| Compound | System | Functional | Remark | Result |
|---|---|---|---|---|
| HfO₂ on (001) silicon | Si atom (bonded to 3 Si at 2.32 to 2.35 Å and 1 Sb at 2.60 Å; bonded to the added Sb; 1.9 Å into the Si from the interface) at a Si dangling bond (backed by three Si) with Sb in place of the Si (charge 0; 0.3 Å into the Si from the interface) in a stack | HSE06 ΔSCF | atoms' shifts narrowly missed their lab check; one small model of the interface; the frozen core made Si's shifts 12% too large in test molecules | change in the same atom's Si 2p binding energy on introducing the defect 0.26 eV |
| α-cristobalite SiO₂(101) surface with 4.9 single silanols/nm² | etch step (*O)3SiCl + H2O(g) → (*O)2SiCl(OH) + *OH (H2O breaking the Si-O back bond), computational cell spanning 1.63 nm² in the surface plane | HSE06-D3(BJ)//r2SCAN+rVV10 | r2SCAN+rVV10 missed its lab check on barriers; a higher saddle may lie on the way | reaction barrier measured from the adsorbed initial state 1.77 eV; TS energy relative to isolated reactants 1.15 eV; reverse barrier height 1.14 eV |